DFT results

crystal & space group & system & method & remark & result \\
\hline
AgInSiSe4 & No. 82 & - & DFT-PBEsol & - & Debye characteristic temperature from elastic data 213.8 K \\
Sb3GaN4 & No. 156 & - & MACE-MPA-0 (machine-learned potential) & - & lowest optical phonon frequency at Γ (imaginary shown as negative) 35.37 cm⁻¹ \\
rock salt GaTe & No. 225 & -3% strain along [111], no Poisson relaxation & DFT-r2SCAN & - & lowest optical phonon frequency at Γ (imaginary shown as negative) 80.75 cm⁻¹ \\
ordered Cs0.5RbK0.5S & No. 115 & - & DFT (LDA) & doubtful: it includes the strain energy of another functional's geometry & formation energy referenced to the P-4m2 phases of Rb3KS2 and Cs3KS2 1.988 meV per atom \\
RbTlCuAuI4 & C2 & - & HSE12s & - & volume per atom 42 Å3/atom \\
KTlCu2Cl4 & No. 23 & - & DFT-PBEsol & - & conduction-band effective mass 5.44 m_0 \\
NbMo5W2 & No. 115 & - & WC & doubtful: it includes the strain energy of another functional's geometry & formation energy referenced to the Pm-3n phases of Nb3W and Mo3W -17.38 meV per atom \\
RbKCaH4 & No. 107 & shear strain of +5.4% between the [001] and [100] directions & DFT-PBEsol & - & energy relative to the unstrained structure 2.089 meV per atom; σ_shear 0.626 GPa \\
BeMg3O4 & No. 121 & - & DFT-r2SCAN & - & conduction-band effective mass 0.38 m_0 \\
LaCuOTe & P4/nmm & on the lattice of AcCuOTe & r²SCAN+D3(BJ)-ATM & - & mean electronic dielectric constant ε∞ 7.963; long-wavelength index of refraction (isotropic average) 2.822 \\
ordered In0.25Al0.75Sb & No. 121 & - & DFT-r2SCAN & - & volume per atom 31 Å3/atom \\
InGa4BP6 & No. 156 & - & GFN1-xTB (tight binding) & without LO-TO splitting & highest optical phonon frequency at Γ 648 cm⁻¹ \\
CsSrH2F & P4/mmm & +3% biaxial strain in the (001) plane, other dimensions held & DFT-r2SCAN & - & average nearest-neighbor distance ⟨dNN⟩ 2.642 Å; smallest first-neighbour distance of fluorine 2.383 Å; distance from fluorine to the furthest atom in its first coordination sphere 2.383 Å \\
Hf2Ti3Mn & No. 166 & - & MACE-MPA-0 (machine-learned potential) & - & volume per atom 17 Å3/atom \\
Ti3Mo2WGe2Si & No. 38 & - & DFT-PBEsol & - & bulk modulus 192 GPa \\
ordered In0.2Ga0.6Al0.2N & No. 160 & - & PET-OMAD-S (machine-learned potential) & - & second-order elastic constant C44 72.44 GPa; ν_VRH 0.280; estimated Vickers hardness (empirical correlation) 13.11 GPa; longitudinal sound velocity vl (polycrystalline) 6.986 km s⁻¹; shear sound speed (polycrystalline) 3.859 km s⁻¹; Debye characteristic temperature from elastic data 559.4 K \\
InGaO3 II & - & +1.6% (11-20) biaxial strain & DFT-r2SCAN & - & lowest optical phonon frequency at Γ (imaginary shown as negative) 83.50 cm⁻¹; orientation-averaged phonon thermal conductivity at room temperature 19.82 W/(m K); κph(300 K) perpendicular to the c axis 21.35 W/(m K); lattice thermal conductivity κL along c at room temperature 16.76 W/(m K); average κL at room temperature (isotopically pure) 19.91 W/(m K) \\
Sn2Si2CGe3 & No. 38 & at 6 GPa & DFT-HSE06 & - & lowest optical phonon frequency at Γ (imaginary shown as negative) 39.79 cm⁻¹ \\
RbKPdBr4 & No. 47 & - & vdW-DF2 & - & calculated band-gap energy 0.9 eV \\
InGaAsP & P-4m2 & - & DFT-r2SCAN & - & crystal density 4.986 g/cm³; average nearest-neighbor distance ⟨dNN⟩ 2.476 Å; lattice parameter a 4.076 Å; cell parameter along the c axis 11.64 Å; ⟨dNN⟩ (P site, 4-fold coordination) 2.479 Å \\
ordered Sc0.5Al0.5N & No. 123 & at 2 GPa & DFT-HSE06 & - & calculated lowest direct bandgap 1.791 eV \\
HgMgZnS2Se & No. 6 & - & DFT-HSE06 & - & calculated band-gap energy 1.3 eV \\
Ru4Al3Sn & No. 47 & - & LDA+SOC & - & density of states within about 0.2 eV of the Fermi energy 0.728 states/eV per atom \\
Sr2SbBr & No. 141 & - & DFT (LDA) & - & hole effective mass (harmonic mean over directions) 0.277 m_0; Voigt–Reuss–Hill shear modulus 19.62 GPa; E_VRH 48.86 GPa; second-order elastic constant C11 91.72 GPa; second-order elastic constant C12 9.78 GPa; second-order elastic constant C13 9.80 GPa \\